Computed values

Compound & Space group & System & Functional & F adsorption energy (r2SCAN) [eV] \\
\hline
niobium monoxide (NbO) & Pm-3m, #221 & (100) facet, slab: large & DFT (r2SCAN) & -2.38 \\
Au2Ti6N5 & P4/mmm & (001) surface & DFT (r2SCAN) & -1.73 \\